Task: estimate the r²SCAN result for rock-salt hafnium nitride (Fm-3m) (remark: doubtful).
Answer: relative energy vs. the P63/mmc polymorph -19.63 meV/atom

Task: estimate the r²SCAN-L result for Re2GaC (P-6m2) (remark: doubtful: it includes the strain energy of another functional's geometry).
Answer: relative energy vs. the P63/mmc polymorph -153.9 meV/atom

Q: What does GGA-PBEsol give for Pt2Sn3 (R-3c)?
A: The relative energy vs. the P63/mmc polymorph is 68.43 meV/atom.

Q: What does GGA-PBEsol give for calcium hydride (Fm-3m)?
A: The relative energy vs. the P63/mmc polymorph is 3.08 meV/atom.

Q: What does r²SCAN50 give for alpha-nitrogen (Pa-3) (remark: doubtful: it includes the strain energy of another functional's geometry)?
A: The relative energy vs. the P63/mmc polymorph is -6.84 meV/atom.

Q: What does RPA@r²SCAN give for zinc-blende mercury selenide (F-43m)?
A: The relative energy vs. the P63/mmc polymorph is -112.4 meV/atom.

Task: estimate the RPA@r²SCAN result for V3Al (Cmcm).
Answer: relative energy vs. the P63/mmc polymorph -91.42 meV/atom

Q: What does SCAN+rVV10 give for Zr2N2Te (P-3m1) (remark: doubtful: it includes the strain energy of another functional's geometry)?
A: The relative energy vs. the P63/mmc polymorph is 6.10 meV/atom.

Task: estimate the LDA result for BaSn (R-3m) (remark: doubtful: it includes the strain energy of another functional's geometry).
Answer: relative energy vs. the P63/mmc polymorph 190.2 meV/atom

Q: What does RPA@r²SCAN give for WRh3 (Pm-3m)?
A: The relative energy vs. the P63/mmc polymorph is 81.45 meV/atom.

Q: What does HSE give for Ni2In (Fd-3m) (remark: doubtful: it includes the strain energy of another functional's geometry)?
A: The relative energy vs. the P63/mmc polymorph is 76.98 meV/atom.

Task: estimate the r²SCAN result for titanium dioxide (P6222) (starting from the P3221 structure).
Answer: relative energy vs. the P63/mmc polymorph 3.34 meV/atom

Q: What does BLYP give for vanadium aluminum carbide (R3m) (remark: doubtful: it includes the strain energy of another functional's geometry)?
A: The relative energy vs. the P63/mmc polymorph is 14.27 meV/atom.

Task: estimate the WC result for palladium monotelluride (F-43m) (remark: doubtful: it includes the strain energy of another functional's geometry).
Answer: relative energy vs. the P63/mmc polymorph 271.6 meV/atom

Task: estimate the TPSS result for chromium nitride (P63mc) (remark: doubtful: it includes the strain energy of another functional's geometry).
Answer: relative energy vs. the P63/mmc polymorph -0.53 meV/atom

Q: What does vdW-DF3-opt1 give for Hf2N2Se (P-3m1)?
A: The relative energy vs. the P63/mmc polymorph is 14.58 meV/atom.

Q: What does TPSS give for TiNi3 (Pmmn) (remark: doubtful: it includes the strain energy of another functional's geometry)?
A: The relative energy vs. the P63/mmc polymorph is 55.02 meV/atom.

Q: What does PET-MAD-S 1.6 (machine-learned potential) give for zinc telluride (P63/mmc) (input structure: Cmcm, No. 63)?
A: The relative energy vs. the P63/mmc polymorph is 0.00 meV/atom.

Task: estimate the MACE-MPA-0 (machine-learned potential) result for lithium peroxide (Fm-3m).
Answer: relative energy vs. the P63/mmc polymorph 360.2 meV/atom

Task: estimate the MACE-MPA-0 (machine-learned potential) result for Cu2In (C2/m) (remark: doubtful: it relaxed to a cell whose proportions differ from the given one's by over 8%).
Answer: relative energy vs. the P63/mmc polymorph -24.76 meV/atom

Task: estimate the MACE-MPA-0 (machine-learned potential) result for 2H-niobium disulfide (initialized in the trigonal prismatic 2H configuration) (remark: doubtful: it includes the strain energy of another functional's geometry).
Answer: relative energy vs. the P63/mmc polymorph -20.34 meV/atom